Formula; Space group; Case; Functional; Result; experiment
AuCu2I3; P3m1; -; PET-OMAD-S (machine-learned potential); lowest optical phonon at the zone centre (negative if imaginary) 14.73 cm⁻¹; -
Y3AlSi6N8O6; Cm; -; MACE-MPA-0 (machine-learned potential); lowest optical phonon at the zone centre (negative if imaginary) -120.4 cm⁻¹; -
GaAlO3; R32; at 5 GPa; PBE; lowest optical phonon at the zone centre (negative if imaginary) 187.5 cm⁻¹; -
Ta3VO10; Pm; -0.75% biaxial strain in the (100) plane; PBEsol; lowest optical phonon at the zone centre (negative if imaginary) -103.3 cm⁻¹; -
β-cristobalite SiO2; I-42d; +0.5% biaxial strain parallel to (001); PBE; "lowest optical phonon at the zone centre (negative if imaginary) 116.7 cm⁻¹; mean electronic relative permittivity 2.190; long-wavelength refractive index (mean over directions) 1.480; birefringence (extraordinary less ordinary index) 0.000"; "unstrained SiO2 (amorphous): electronic permittivity = 2.13 (293 K, square of refractive index), refractive index = 1.46 (glass); unstrained SiO2 (quartz (amethyst), P3121): size of the birefringence = 0.009 (single crystal)"
CV2; P-3m1; -; GFN1-xTB (tight binding); lowest optical phonon at the zone centre (negative if imaginary) 148.4 cm⁻¹; -
NiCuAl2; P4/mmm; +4.5% biaxial strain in the (001) plane, other dimensions held; PBE; lowest optical phonon at the zone centre (negative if imaginary) 114.0 cm⁻¹; -
YSc2N3; Immm; at 6 GPa; PET-OMAD-S (machine-learned potential); lowest optical phonon at the zone centre (negative if imaginary) 202.9 cm⁻¹; -
Mg4SSe2Te; P3m1; -; PBE; "lowest optical phonon at the zone centre (negative if imaginary) 35.96 cm⁻¹; mean electronic relative permittivity 4.791; long-wavelength refractive index (mean over directions) 2.189"; -
Al5P2As2Sb; Imm2; -; PBEsol; lowest optical phonon at the zone centre (negative if imaginary) 58.12 cm⁻¹; -
InGaPAs; R3m; +1% biaxial strain parallel to (0001); PBE; lowest optical phonon at the zone centre (negative if imaginary) 56.08 cm⁻¹; -
GeSi2O6; C2; -; PBE; "lowest optical phonon at the zone centre (negative if imaginary) 114.0 cm⁻¹; mean electronic relative permittivity 2.617; long-wavelength refractive index (mean over directions) 1.618"; -
TiS; P-6m2; +2% [0001] uniaxial strain; PBEsol; lowest optical phonon at the zone centre (negative if imaginary) 327.4 cm⁻¹; -
Na4IrO4; I4/m; P = 10 GPa; PBEsol; lowest optical phonon at the zone centre (negative if imaginary) 157.0 cm⁻¹; -
Ga5AlN4P2; P3m1; -; PET-MAD-S 1.6 (machine-learned potential); lowest optical phonon at the zone centre (negative if imaginary) 56.82 cm⁻¹; -
CdZn3S3Se; Cm; -; PET-MAD-S 1.6 (machine-learned potential); lowest optical phonon at the zone centre (negative if imaginary) 51.59 cm⁻¹; -
MoRu2Al; Fm-3m; -; optB88-vdW; lowest optical phonon at the zone centre (negative if imaginary) 135.8 cm⁻¹; -
LiInO2; P4/mmm; P = 5 GPa; rev-vdW-DF2; lowest optical phonon at the zone centre (negative if imaginary) -396.5 cm⁻¹; -
B20 CoSi; P213; +1% biaxial strain in the (001) plane; PET-OMat-S (machine-learned potential); lowest optical phonon at the zone centre (negative if imaginary) 171.9 cm⁻¹; -
CuH; P6_3mc; +1% biaxial strain parallel to (10-10); CHGNet 0.3.0 (machine-learned potential); lowest optical phonon at the zone centre (negative if imaginary) 57.39 cm⁻¹; -
WTe2; -; sheet, -1.6% uniaxial strain in its plane, at right angles to a shortest lattice vector; PBEsol; lowest optical phonon at the zone centre (negative if imaginary) 122.1 cm⁻¹; -
wurtzite CdS; P6_3mc; -; PBE+D3(BJ); lowest optical phonon at the zone centre (negative if imaginary) 41.12 cm⁻¹; -
Ga6NAs5; P3m1; -; MACE-MPA-0+D3(BJ) (machine-learned potential); lowest optical phonon at the zone centre (negative if imaginary) 35.19 cm⁻¹; -
BaTi2SnO6; P4/mmm; -; MACE-MPA-0+D3(BJ) (machine-learned potential); lowest optical phonon at the zone centre (negative if imaginary) -171.1 cm⁻¹; -
1T-TaSe2; P-3m1; -; LDA; lowest optical phonon at the zone centre (negative if imaginary) 156.8 cm⁻¹; -
Co7Si4; P-6m2; -; MACE-MPA-0 (machine-learned potential); lowest optical phonon at the zone centre (negative if imaginary) 85.62 cm⁻¹; -
Mo2SeS3; -; sheet, +1.6% equibiaxial in-plane strain; Stillinger-Weber (force field); lowest optical phonon at the zone centre (negative if imaginary) 134.5 cm⁻¹; -
BaBC7; Amm2; -; PET-OMAD-S (machine-learned potential); lowest optical phonon at the zone centre (negative if imaginary) 120.9 cm⁻¹; -
Cs4CdAsP; R3m; -; PET-OMat-S+D3(BJ) (machine-learned potential); lowest optical phonon at the zone centre (negative if imaginary) 35.13 cm⁻¹; -
Ga2TeSe; R3m; -2.25% biaxial strain parallel to (0001); PBE+D3(BJ); lowest optical phonon at the zone centre (negative if imaginary) 49.06 cm⁻¹; -
Al4HfNbC5; R3m; -; MACE-MPA-0 (machine-learned potential); lowest optical phonon at the zone centre (negative if imaginary) 91.51 cm⁻¹; -
alpha-MoSi2; I4/mmm; +2.4% uniaxial strain along [001], other dimensions held; PET-MAD-S 1.6 (machine-learned potential); lowest optical phonon at the zone centre (negative if imaginary) 253.4 cm⁻¹; -